[optPBE-vdW] Ba4ZnAg2Al (C2) (remark: doubtful: it includes the strain energy of another functional's geometry): total energy with respect to the Pmm2 configuration with 50% unlike-atom pairs = -6.747 meV per atom